First-principles data

CaLaMgTaO6 (Pc, monoclinic) by r2SCAN meta-GGA -> crystallographic density D_x 6.47 g/cm3, energy relative to competing phases -23 meV/atom, E_coh 6.67 eV per atom
ScFeSi (Pnma, orthorhombic), treated as non-magnetic by r2SCAN meta-GGA -> crystallographic density D_x 4.93 g/cm3, E_coh 4.97 eV per atom, D(E_F) 1.12 per eV per atom
CdSbS2Cl (Pnma, orthorhombic) by r2SCAN meta-GGA -> crystallographic density D_x 4.63 g/cm3, energy relative to competing phases -11 meV/atom, E_coh 2.90 eV per atom
NbCo4Be2Si2 (I4/mmm, tetragonal) by r2SCAN meta-GGA -> crystallographic density D_x 7.07 g/cm3, E_coh 5.18 eV per atom, D(E_F) 0.324 per eV per atom